Computed values

- Rb2GeF4Br2 (I4/mmm): r2SCAN meta-GGA cell parameter a 7.091 Å, c-axis lattice parameter 8.946 Å, crystallographic density D_x 3.539 g/cc, mean nearest-neighbour distance 2.184 Å, minimum first-shell distance around Rb 2.835 Å, maximum distance from Rb to its first-shell neighbors 2.835 Å
- Sc₂HfPt₂ (P3̄m1): DFT (PBEsol) wavenumber of the lowest-lying optical phonon at the Brillouin zone centre (negative if imaginary) 94.01 cm⁻¹, phonon-induced electrical resistivity parallel to the basal plane at 300 K 28.31 micro-ohm cm, e-ph resistivity at 300 K (I ∥ c) 49.10 micro-ohm cm, electron-phonon coupling constant λ 0.345, electronic MFP λ_e (T = 300 K) 6.041 nm
- Cu₂GaBTe₄ (I4̄), +1% [100] uniaxial strain, lateral dimensions fixed: DFT (PBEsol) wavenumber of the lowest-lying optical phonon at the Brillouin zone centre (negative if imaginary) 59.47 cm⁻¹
- BaPbSn₂F₈ (Imm2): DFT (PBEsol) crystallographic density D_x 5.679 g/cc, mean nearest-neighbour distance 2.319 Å, cell parameter a 6.082 Å, lattice constant b 11.60 Å, c-axis lattice parameter 6.082 Å, mean interatomic distance between barium and its 8 nearest neighbouring atoms 2.653 Å